Computed values

With MACE-MPA-0 (machine-learned potential), we obtain for HfZrTiSe6 (P312) (remark: doubtful: it includes the strain energy of another functional's geometry) a formation energy of -1.23 eV/atom. Calculations on TiW2NiGe8 (Pm) with vdW-DF yield a formation energy of 0.14 eV/atom. With LAK, we obtain for Hf2Zr3TaN6 (P3m1) (remark: doubtful: it includes the strain energy of another functional's geometry) a formation energy of -1.67 eV/atom. With DFT (PBE), we obtain for TiNbP2 (Imm2) a formation energy of -1.02 eV/atom. Calculations on SiGe3N4O2 (P1) with DFT (LDA) (remark: doubtful: it includes the strain energy of another functional's geometry) yield a formation energy of -1.21 eV/atom. With SevenNet-l3i5+D3(BJ) (machine-learned potential), we obtain for Zn5S4Se (R3m) a formation energy of -0.83 eV/atom. Calculations on Sn3SiO8 (C2) with DFT (PBEsol) yield a formation energy of -1.88 eV/atom. With r²SCAN+rVV10, we obtain for ScGe2SbS5 (P3m1) a formation energy of -0.80 eV/atom. Calculations on AgGaO2 (P3m1) with DFT (PBE) yield a formation energy of -0.92 eV/atom. Calculations on Mg3ZnF8 (Immm) with PET-MAD-S 1.6+D3(BJ) (machine-learned potential) yield a formation energy of -3.57 eV/atom. Calculations on a 2D sheet of MnSnH3 (Cmcm) (1L) with DFT (LDA) yield a formation energy of 0.04 eV/atom. Calculations on YPtGa (P-62m) with DFT (PBEsol) yield a formation energy of -1.10 eV/atom.